Computed values

At the r2SCAN+rVV10 level, a shorted capacitor of polar (Pca21) Hf0.5Zr0.5O2 (001) between W(110) electrodes (8 cation planes thick, ordered alloy, bcc W strained to fit the film, abrupt single-domain model, polarization counted from cubic fluorite, with Nb in place of the metal of the electrode's first plane at its top interface, polarized away from the top interface, at the interface that the polarization points toward) (remark: not checked against measurements) shows a surface density of contacts between the film's Hf and the electrode's W of 15.1 per nm², a minimum d(Hf–W) across the interface (film Hf, electrode W) of 2.83 Å and an average Hf(film)–W(electrode) contact distance of 3.29 Å.